r2SCAN+rVV10 gives an In atom (in C2H6In; bonded to 2 C, and to 2 O of the surface) of reacted InMe3 (split into C2H6In (on O) and CH3 (on Al)) on amorphous Al2O3 with 7.2 OH per nm² (coverage 0.90 per nm²) (remark: one small patch, and a learned potential made the glass; the surface is metastable, as it has a lower form; other products may be lower) a shortest bond length In-C of 2.15 Å, a longest bond length In-C of 2.16 Å, a shortest bond length In-O (to the surface) of 2.30 Å, a longest bond length In-O (to the surface) of 2.43 Å and a height above the adsorbate-free surface's top heavy atom of 0.2 Å.